Task: estimate the r²SCAN+rVV10 result for a loss peak (mostly the O-H stretch of weakly hydrogen-bonded OH bonded to Si; the lower in wavenumber of 2 such) in the infrared difference spectrum (after less before, reacting groups only, field normal to the surface, 20 cm-1 line width) of the step O-MoCl4* + H2O → O-MoCl3(OH)* + HCl (earlier: MoCl5 binds at O-H and loses Cl as HCl) on α-cristobalite SiO2(101) with 4.9 single silanols per nm² (1.6 nm² cell) (remark: such values missed their lab check in r2SCAN+rVV10; the product may have lower forms).
Answer: ω_harm 3633 cm-1

Q: What does optB88-vdW//r²SCAN+rVV10 give for the reaction Si-H* + MoO2Cl2 → Si-Cl* + MoHO2Cl on Si(100)-2×1:H, with a single H on every dimer atom (simulation cell cross-section 1.18 nm²) (remark: r2SCAN+rVV10 missed its lab check on barriers)?
A: The ETS − E(separated reactants) is 0.46 eV.

Task: estimate the ωB97M-V//ωB97X-D3(BJ) result for gaseous TiF2(OH)⁺ (cation of: difluoro(hydroxo)titanium).
Answer: ground state multiplicity M 1

Q: What does HSE give for interstitial As in Al7BN8 [Cm] (an ordered alloy) (remark: a lower state may be missing; a charge may not be stable; the host's gap may be too narrow; this method missed its lab check)?
A: The (1+/0) CTL above the VBM is 2.95 eV, the (1+/0) CTL below the CBM is 2.10 eV, the (0/1-) CTL above the VBM is 3.10 eV and the (0/1-) CTL below the CBM is 1.96 eV.

Q: What does PW6B95-D3(BJ)//ωB97X-D3(BJ) give for the product adduct in the gas-phase ligand-exchange reaction of MoF6 with Al(C2H5)3 to give Mo(C2H5)F5 and Al(C2H5)2F (S = 0) (remark: not checked against measurements)?
A: The 298 K enthalpy referenced to the isolated reactants is -209.8 kJ/mol.

Task: estimate the ωB97M-V//ωB97X-D3(BJ) result for the gas-phase dissociative ionization e⁻ + tBuNHNH2 → tBu⁺ + N2H3 + 2 e⁻ (parent molecule: tert-butylhydrazine).
Answer: 0 K thermochemical threshold energy 9.34 eV

Task: estimate the scalar-relativistic Hartree-Fock result for the Nb–Mo pair (neutral atoms, isolated) (lowest-energy electronic solution found, head-on encounter, energy as ECM) (remark: not checked against measurements).
Answer: r_min(E = 3 eV) 1.926 angstrom, r_min(E = 10 eV) 1.598 angstrom, r_min(E = 30 eV) 1.365 angstrom, r_min(E = 100 eV) 1.123 angstrom, r_min(E = 300 eV) 0.907 angstrom and r_min(E = 1000 eV) 0.667 angstrom

Q: What does r²SCAN+rVV10 on rev-vdW-DF2 geometries give for an ordered monolayer of the thiol C11H22S (R-SH → RS* + H*, R = undec-10-enyl, H* on a surface anion) on pristine m-WO3(001) (3.69 molecules/nm², 2 per cell) (remark: this kind of calculation missed its lab check; such changes were mostly too negative; protons moved, so the layer isn't quite the equation's product)?
A: The work function shift ΔΦ on coating (vacuum-level step, excluding band bending) is -1.72 eV.

Task: estimate the PBE0-D3(BJ)//ωB97X-D3(BJ) result for the gas-phase dissociative ionization e⁻ + Hf(OH)2 → Hf(OH)⁺ + OH + 2 e⁻ (remark: not checked against measurements).
Answer: 0 K thermochemical threshold energy 11.88 eV

Task: estimate the ωB97M-V//ωB97X-D3(BJ) result for the gas-phase EI fragmentation MoO2Br + e⁻ → [MoOBr]⁺ + O + 2e⁻ (remark: not checked against measurements; unsure, as CCSD(T) disagrees).
Answer: 0 K thermochemical threshold energy 14.21 eV

Q: What does HSE06 + Boltzmann transport with a constant relaxation time give for orthorhombic Ga3Hf2 [Fdd2, no. 43] (r2SCAN-optimized geometry with lattice parameters c < a < b) (remark: the same calculation in r2SCAN missed its lab check on Hall coefficients for a constant mean free path)?
A: The ordinary low-field Hall coefficient RH for B ∥ a at 295 K (negative for electrons) is 2.11 ×10⁻¹⁰ m³/C, the ordinary Hall coefficient R0 at 295 K in a weak field parallel to b (negative for electron-like carriers) is 0.633 ×10⁻¹⁰ m³/C, the RH (ordinary, B → 0, B ∥ c, T = 295 K, negative if electron-like) is 6.05 ×10⁻¹⁰ m³/C and the ordinary Hall effect (OHE) coefficient averaged over orientations at 295 K (weak field, negative for electrons) is 2.93 ×10⁻¹⁰ m³/C.

Task: estimate the PBEsol on rescaled r²SCAN geometries result for a freestanding [111]-oriented nanowire, 0.43 nm in diameter, of cubic RuSi [Pm-3m, no. 221] (longitudinal transport at 300 K, one 6-atom Ru3Si3 unit per period) (remark: not checked against measurements).
Answer: G_ball 2.43 G₀, Sharvin conductance per unit cross section GSh/A 1.28 ×10¹⁵ S/m², ballistic conductance per area normalized to the bulk value 2.81, electrical conductivity normalized to the bulk value for the same constant relaxation time 1.27 and relative contribution of the majority spin channel to the total ballistic conductance 41 %

Task: estimate the ωB97M-V without VV10//ωB97X-D3(BJ) result for gaseous AlBr3 (name: aluminium tribromide).
Answer: permanent dipole moment 0.01 D

Q: What does r²SCAN with spin–orbit coupling give for orthorhombic BCoMo [Pnma, no. 62] (r²SCAN meta-GGA geometry, axes labelled c, a, b from longest to shortest)?
A: The areal ballistic conductance for transport normal to the (001) plane is 0.176 ×10¹⁵ S/m², the areal ballistic conductance for transport normal to the (100) plane is 0.185 ×10¹⁵ S/m², the areal ballistic conductance for transport normal to the (010) plane is 0.250 ×10¹⁵ S/m², the areal ballistic conductance for transport normal to the (110) plane is 0.235 ×10¹⁵ S/m², the areal ballistic conductance for transport normal to the (101) plane is 0.186 ×10¹⁵ S/m² and the areal ballistic conductance for transport normal to the (011) plane is 0.246 ×10¹⁵ S/m².

Task: estimate the transition-state theory on HSE06-D3(BJ)//r²SCAN+rVV10 result for the ligand transfer F* + SiCl4 → Cl* + SiFCl3, which hands Cl to a top Al atom (originally bonded to 3 O and 3 F; already with 1 Cl in place of as many F) on fluorinated α-Al2O3(0001), with 15.3 F per nm² (1.37 nm² cell) (remark: r2SCAN+rVV10 missed its lab check on barriers; a higher saddle may lie on the way; a surface atom is also pulled from its site).
Answer: log10 of the rate in s⁻¹ at which a free site reacts over the barrier with the gas at 1 Torr, 150 °C -27.3, log10 of the rate in s⁻¹ at which a free site reacts over the barrier with the gas at 1 Torr, 250 °C -21.6, log10 of the rate in s⁻¹ at which a free site reacts over the barrier with the gas at 1 Torr, 350 °C -17.7, log10 of the unimolecular rate constant in s⁻¹ at 150 °C, adsorbed state to transition state -21.1, log10 of the unimolecular rate constant in s⁻¹ at 250 °C, adsorbed state to transition state -14.6 and log10 of the unimolecular rate constant in s⁻¹ at 350 °C, adsorbed state to transition state -10.2

Task: estimate the PBEsol ΔSCF on r²SCAN+rVV10 geometries result for a C atom (bonded to 3 H and C) of intact adsorbed (1,3-cyclohexadiene)(methylcyclopentadienyl)iridium on 0.25 ML O(fcc)/Ir(111)-(2×2) (0.98 nm⁻² coverage) (remark: not checked against measurements; the hole is probably overscreened in this small cell).
Answer: core-level C 1s binding-energy shift (relative to C bonded to 3 H and C in gaseous Ir(MeCp)(chd), after adding the adsorbate-free surface's work function) 1.09 eV

Task: estimate the RPBE//r²SCAN+rVV10 result for the reaction SiH2Cl2(g) → SiHCl2* + H* (dissociative adsorption; SiHCl2 goes to the Ge atom and H to the Si atom) at the two atoms of one dimer (bare Si and bare Ge) on clean Si(001)-2×1 (2.36 nm² cell) (remark: not checked against measurements).
Answer: adsorption energy prior to reaction, negative for binding 0.14 eV and reaction energy from separated reactants to product -1.25 eV

Task: estimate the PBE0-D3(BJ)//ωB97X-D3(BJ) result for the gas-phase dissociation Mg(OMe) → Mg + OCH3 (remark: not checked against measurements).
Answer: bond dissociation energy (BDE) at 0 K 2.38 eV

Q: What does DFT-LDA give for perovskite SrTiO3 with 1 Y and 1 Ta both substituting for Ti per 4 formula units (space group P1, fully optimized lattice, most stable atomic arrangement found) (remark: not checked against measurements)?
A: The computed E_gap is 2.61 eV.

Task: estimate the r²SCAN+rVV10 result for untwisted (0°) bilayer InSe under in-plane interlayer translation from AbbA BccB to AbbA CaaC (out-of-plane pressure of 1 GPa, stacking labeled bottom to top, anions in uppercase) (remark: not checked against measurements).
Answer: shear domain-wall energy per unit length in the FK model 0.822 eV/nm, tensile domain-wall energy per unit length in the FK model 1.383 eV/nm and Frenkel–Kontorova soliton width for a tensile wall 4.78 nm

Task: estimate the rev-vdW-DF2 result for the reaction Ru(hfac)(CO)* → Ru(hfac)* + CO* on Ru(0001) (hfac: hexafluoroacetylacetonate) (remark: this method missed its lab check).
Answer: activation energy (Ea) relative to the adsorbed reactant state 0.32 eV

Task: estimate the r²SCAN result for aluminum at the coincidence-lattice interface of iridium (111) with the nitrogen-terminated (111) face of TiN (one impurity atom per 1.02 nm², near-coincidence match of 16:13 surface cells, in-plane rotation 13.9°, misfit accommodated by straining TiN 0.8% and 0.8%) (remark: not checked against measurements; an idealized interface, with no sites tried inside the TiN).
Answer: segregation energy at the most stable site, relative to a substitutional site in bulk Ir (negative = favorable segregation) -0.81 eV

Task: estimate the r²SCAN+rVV10 result for t-ZrO2:Co (P42/nmc) with 9.38% Co on the cation sublattice and 4.69% charge-compensating V_O on the O sublattice (cell and ions relaxed to zero stress, single Zr29Co3O61 SQS cell).
Answer: ECN of Co 5.3, mean bond length around Co 2.110 angstrom, ECN of Zr 6.7, mean bond length around Zr 2.150 angstrom, ECN of O 3.5 and mean bond length around O 2.149 angstrom

Task: estimate the LAK on r²SCAN geometries result for an O atom (bonded to 3 In and 1 Ga; 3.54 Å from the defect) at interstitial H (charge +1; as a hydroxyl; nearest metals Zn at 2.5 Å, Zn at 2.5 Å, In at 2.5 Å, Ga at 2.8 Å and Ga at 2.8 Å) in amorphous mixed oxide of indium, gallium and zinc in the atomic proportions 4:2:3 (remark: such values missed their lab check; a learned potential made the glass).
Answer: C_Q (e²qQ/h) of ¹⁷O -2.39 MHz